Computed values

clean Ru(0001) surface, reaction Ti(NMe2)4 → C8H23N4Ti* + H* (by C-H scission; Ti(NMe2)4 = tetrakis(dimethylamido)titanium) at a full inhibitor layer of butanethiol (bound by BuSH → C4H9S* + ½ H2; 5.7 per nm²), less one molecule per cell,, 1.57 nm² of surface per supercell
functional: r2SCAN+rVV10
remark: an unconfirmed saddle
Bader charge on the reacting Ru atom in the transition state: 0.01 e
Bader charge on the reacting C atom in the transition state: 0.54 e
Bader charge on the reacting H atom in the transition state: -0.18 e

amorphous InGaZnO_x (In/Ga/Zn molar ratio 3/2/1), H atom (neighbours In at 1.74 Å (which has 5 O), In at 2.00 Å (6 O); nearest O at 2.13 and 2.57 Å) at interstitial H (charge -1; as H on metal; nearest metals In at 1.7 Å, In at 2.0 Å, Ga at 2.6 Å, Ga at 2.7 Å and Ga at 3.5 Å)
functional: HSE06 on r2SCAN geometries
remark: such values missed their lab check, which had only other elements; a learned potential made the glass; usually not the lowest form at this charge
nuclear quadrupole coupling constant C_Q of ²H: 0.066 MHz
quadrupolar asymmetry parameter η$_{Q}$: 0.35

gas-phase reaction Zn(C2H5)I → ZnHI + C2H4
functional: ωB97M-V//PBE0-D3(BJ)
remark: this method missed its lab check on main-group barriers
activation enthalpy at 298 K (one step): 205.8 kJ/mol

unsupported (001) nanosheet comprising 6 cationic layers of orthorhombic Pca21-ZrO$_{2}$, polar axis: c, cell area: 27 Å², HCl uptake: 2 per face per cell, face labels: as-cut polarization
functional: HSE06 on r2SCAN+rVV10 geometries
remark: not checked against measurements; the film left that phase as it relaxed, and what it became depends on the search; sensitive to the arrangement of H; the k-mesh can miss a band edge
ionization energy at the positive polar face: 8.63 eV
ionisation energy at the polarisation's negative face: 8.64 eV
EA (positive polar face): 3.91 eV
electron affinity (EA) on the face with negative polarisation charge: 3.92 eV
calculated bandgap (counting any surface states): 4.72 eV

oxygen vacancy (V_O) close to the interface between amorphous HfO$_{2}$ and amorphous InGaZn$_{4}$O$_{7}$, 5.1 Å from interface 2 in a-InGaZn$_{4}$O$_{7}$, coordinated by 2 Ga and 2 Zn
functional: r2SCAN
remark: one site in one model; a metastable level in HSE06; the glass itself may hold the carrier; the defect moves or rebonds away from this site; the same calculation in HSE06 missed its lab check
(+1/0) charge transition level above the VBM of amorphous InGaZn$_{4}$O$_{7}$: 0.77 eV

polar orthorhombic (Pca21) ZrO2 with Co on 3.12% of the cation sites and compensating vacancies on 1.56% of the O sites, stress-free, one quasi-random Zr31CoO63 cell, uniform polarization reversal with oxygen crossing the cation planes, through Pbcm
functional: r2SCAN+rVV10
remark: not checked against measurements
transition-state energy for polarization switching, relative to the initial polar state: 123.6 meV per formula unit
relative energy of the reversed state (initial state = 0, dopants not redistributed): 0.0 meV per formula unit
switched charge density along c divided by two (P$_{s}$): 65.6 μC/cm2

B2 ScPd, grain-boundary-free, perfectly rough surfaces (p = 0), orientationally averaged
functional: r2SCAN + a Boltzmann size-effect model
remark: not checked against measurements; its bulk resistivity comes from a calculation that missed its lab check
line resistivity at 295 K (5 nm CD, aspect ratio 1): 26.5 uOhm cm
line resistivity at 295 K (10 nm CD, aspect ratio 1): 18.0 uOhm cm
line resistivity at 295 K (20 nm CD, aspect ratio 1): 13.9 uOhm cm
line resistivity at 295 K (50 nm CD, aspect ratio 1): 11.6 uOhm cm

aqueous oxidation of the Si-Si bond of SiH2-SiH2 in the ring SiH2(SiH2)3 (a cluster model of amorphous silicon) by H2O2, 3 additional explicit water molecules, 1 M etchant, stepwise oxidation, alternative to the lowest pathway found
functional: ωB97M-V/SMD//B3LYP-D4
remark: this method missed its lab check
Gibbs energy of activation at 25 °C taken as the largest increase from the reactants or any preceding minimum: 117.0 kJ/mol

Pd$_{5}$TlAs in P4/mmm, no. 123, r2SCAN-optimized geometry
functional: r2SCAN with spin–orbit coupling + Boltzmann transport with a constant mean free path
remark: not checked against measurements
three-axis-averaged transverse orbital Δρ/ρ(0) at Bℓ = 100 T nm (ℓ the mean free path): 1.6 %
three-axis-averaged transverse orbital Δρ/ρ(0) at Bℓ = 1000 T nm (ℓ the mean free path): 46 %
ordinary (orbital) longitudinal magnetoresistance averaged over three axes at a field–mean-free-path product of 100 T nm: 0.35 %
ordinary (orbital) longitudinal magnetoresistance averaged over three axes at a field–mean-free-path product of 1000 T nm: 10 %

amorphous In$_{2}$O$_{3}$ (a-In$_{2}$O$_{3}$), O atom (bonded to 3 In at 2.11 to 2.14 Å), defect-free, melt-quenched sample 2
functional: LAK on r2SCAN geometries
remark: such values missed their lab check; a learned potential made the glass
¹⁷O QCC (C_Q): 4.64 MHz

O⁺ fragment ion production via e⁻ + TaO$_{2}$H → Ta(O)H + O⁺ + 2e⁻ in the gas phase
functional: PBE0-D3(BJ)//ωB97X-D3(BJ)
remark: not checked against measurements; a ground state's spin is unsure
thermochemical threshold E$_{th}$(0 K): 20.86 eV

amorphous In-Ga-Zn oxide (In:Ga:Zn = 3:1:1), Zn atom (bonded to 5 O; to 4 O without the defect; 3.68 Å from the defect) at an O vacancy holding one H (charge -1; as H on metal; the missing O was bonded to 2 In and 1 Zn; nearest metals In at 1.6 Å, In at 2.1 Å, In at 2.2 Å, Zn at 2.6 Å and Zn at 3.1 Å)
functional: r2SCAN
remark: not checked against measurements; a learned potential made the glass; it may ionize in a larger cell; metals trap two of the electrons, and in HSE06 such forms are almost never as stable as charge +1; without the cell's charged background, about 0.2 eV higher per unit of positive charge; with the core hole its sign may differ
initial-state Zn 1s binding energy relative to the average for zinc in the defect-free film: -0.02 eV
initial-state Zn 1s core-level binding energy shift relative to the same atom in the defect-free structure: 0.13 eV